ωB97M-V without VV10//ωB97X-D3(BJ) run on gaseous CH2SiMe3, name: trimethylsilylmethyl radical finished: dipole moment = 0.06 D
PBE0-D3(BJ) run on gaseous VCl finished: dipole moment = 4.40 D, HOMO energy = -5.43 eV, calculated HOMO-LUMO gap = 3.07 eV, zero-point energy = 2.4 kJ/mol, standard entropy at 298 K = 255 J/(mol K), harmonic wavenumber of the strongest infrared band = 396 cm-1
scalar-relativistic r²SCAN run on Xe + Pb system (two neutral atoms in free space), sign convention: + for a positive Pb end, state: lowest found finished: dipole moment (0.4 Å apart) = -1.34 D, dipole moment (0.45 Å apart) = -1.63 D, dipole moment (0.5 Å apart) = -1.36 D, dipole moment (0.6 Å apart) = -1.63 D, dipole moment (0.7 Å apart) = -0.03 D, dipole moment (0.8 Å apart) = 0.44 D
PBE0-D3(BJ) run on gaseous NbF3 (remark: a ground state's spin is unsure) finished: dipole moment = 1.10 D, HOMO energy = -6.22 eV, calculated HOMO-LUMO gap = 3.48 eV, zero-point energy = 13.9 kJ/mol, standard entropy at 298 K = 325 J/(mol K)
ωB97X-D3(BJ) run on gaseous CH2CH2OH finished: dipole moment = 1.68 D
PBE0-D3(BJ) run on gaseous Sn(iBu)Cl3 finished: dipole moment = 4.16 D, HOMO energy = -8.63 eV, calculated HOMO-LUMO gap = 6.70 eV, zero-point energy = 329.3 kJ/mol, standard entropy at 298 K = 472 J/(mol K), harmonic wavenumber of the strongest infrared band = 379 cm-1
rev-vdW-DF2 run on gaseous Mo(C5H15N2Si)(NtBu)2Br (C5H15N2Si has SMILES CN(C)[N-][Si](C)(C)C), from the crystal with space group P21/c, 4 formula units per primitive cell, hypothetical packing copied from the W analogue, an ordered model of a disordered crystal finished: dipole moment = 4.04 D, mean Mo-Br bond length = 2.514 Å, mean Mo-N bond length = 1.942 Å
scalar-relativistic r²SCAN run on Sr + Re system (two neutral atoms in free space), sign convention: + for a positive Re end, state: lowest found finished: dipole moment (2.4 Å apart) = -5.99 D, dipole moment (2.6 Å apart) = -6.35 D
scalar-relativistic r²SCAN run on Cu + Sr system (two neutral atoms in free space), sign convention: + for a positive Sr end, state: lowest found finished: dipole moment (0.25 Å apart) = 1.59 D, dipole moment (0.3 Å apart) = 6.18 D, dipole moment (0.35 Å apart) = 5.81 D, dipole moment (0.4 Å apart) = 4.27 D, dipole moment (0.45 Å apart) = 2.55 D, dipole moment (0.5 Å apart) = 1.90 D
ωB97X-D3(BJ) run on gaseous MoO(OSiH3)F3 finished: dipole moment = 2.97 D
PBE0-D3(BJ) run on gaseous Ti(NiPr2)(OMe)3 finished: dipole moment = 0.97 D, HOMO energy = -6.10 eV, calculated HOMO-LUMO gap = 5.57 eV, zero-point energy = 838.3 kJ/mol, standard entropy at 298 K = 651 J/(mol K), harmonic wavenumber of the strongest infrared band = 1195 cm-1
PBE0-D3(BJ) run on gaseous [Al(SiH3)3]2 finished: dipole moment = 0.90 D, HOMO energy = -7.18 eV, calculated HOMO-LUMO gap = 5.23 eV, zero-point energy = 389.2 kJ/mol, standard entropy at 298 K = 635 J/(mol K), harmonic wavenumber of the strongest infrared band = 846 cm-1
scalar-relativistic r²SCAN run on Na + Co system (two neutral atoms in free space), sign convention: + for a positive Co end, state: lowest found finished: dipole moment (1 Å apart) = -3.03 D, dipole moment (1.1 Å apart) = -2.94 D, dipole moment (1.2 Å apart) = -2.77 D, dipole moment (1.3 Å apart) = -3.54 D, dipole moment (1.4 Å apart) = -3.55 D, dipole moment (1.5 Å apart) = -3.50 D
scalar-relativistic r²SCAN run on an isolated pair of neutral Ne and Re atoms, lowest electronic state found, positive if the Re end is positive finished: dipole moment (1.2 Å apart) = -3.44 D, dipole moment (1.3 Å apart) = -2.84 D, dipole moment (1.4 Å apart) = -2.43 D, dipole moment (1.5 Å apart) = -2.15 D, dipole moment (1.6 Å apart) = -1.96 D, dipole moment (1.8 Å apart) = -3.18 D
PBE0-D3(BJ) run on gaseous [BCl2(NEtMe)]2 finished: dipole moment = 1.35 D, HOMO energy = -8.08 eV, calculated HOMO-LUMO gap = 7.79 eV, zero-point energy = 638.3 kJ/mol, standard entropy at 298 K = 524 J/(mol K), harmonic wavenumber of the strongest infrared band = 851 cm-1
PBE0-D3(BJ) run on gaseous Zr(OH)3 finished: dipole moment = 0.01 D, HOMO energy = -4.51 eV, calculated HOMO-LUMO gap = 3.31 eV, zero-point energy = 96.0 kJ/mol, standard entropy at 298 K = 359 J/(mol K), harmonic wavenumber of the strongest infrared band = 4019 cm-1
ωB97M-V without VV10//ωB97X-D3(BJ) run on gaseous GeH2FCl, name: chlorofluorogermane finished: dipole moment = 2.37 D
PBE0-D3(BJ) run on gaseous InPhCl2 finished: dipole moment = 4.34 D, HOMO energy = -7.93 eV, calculated HOMO-LUMO gap = 6.06 eV, zero-point energy = 243.2 kJ/mol, standard entropy at 298 K = 418 J/(mol K), harmonic wavenumber of the strongest infrared band = 364 cm-1
PBE0-D3(BJ) run on gaseous SiF4(PH3) finished: dipole moment = 1.25 D, HOMO energy = -8.09 eV, calculated HOMO-LUMO gap = 7.62 eV, zero-point energy = 98.1 kJ/mol, standard entropy at 298 K = 402 J/(mol K), harmonic wavenumber of the strongest infrared band = 1026 cm-1
scalar-relativistic r²SCAN run on Sr + Y system (two neutral atoms in free space), sign convention: + for a positive Y end, state: lowest found finished: dipole moment (2.2 Å apart) = -2.90 D, dipole moment (2.4 Å apart) = -3.10 D, dipole moment (2.6 Å apart) = -3.18 D, dipole moment (2.8 Å apart) = 0.68 D, dipole moment (3 Å apart) = 0.16 D
scalar-relativistic r²SCAN run on Li + Fe system (two neutral atoms in free space), sign convention: + for a positive Fe end, state: lowest found finished: dipole moment (0.07 Å apart) = 1.20 D, dipole moment (0.1 Å apart) = 1.25 D, dipole moment (0.125 Å apart) = 1.74 D, dipole moment (0.15 Å apart) = 1.78 D, dipole moment (0.2 Å apart) = 1.79 D, dipole moment (0.25 Å apart) = 1.83 D
scalar-relativistic r²SCAN run on H + Zn system (two neutral atoms in free space), sign convention: + for a positive Zn end, state: lowest found finished: dipole moment (0.05 Å apart) = -0.22 D, dipole moment (0.07 Å apart) = -0.27 D, dipole moment (0.1 Å apart) = -0.30 D, dipole moment (0.125 Å apart) = -0.31 D, dipole moment (0.15 Å apart) = -0.33 D, dipole moment (0.2 Å apart) = -0.37 D
ωB97X-D3(BJ) run on gaseous RhH(SiH3)Cl(CO)2 finished: dipole moment = 3.72 D
ωB97M-V without VV10//ωB97X-D3(BJ) run on gaseous RhH2Cl, name: chlorodihydridorhodium (remark: a species has a lower, rearranged form) finished: dipole moment = 3.77 D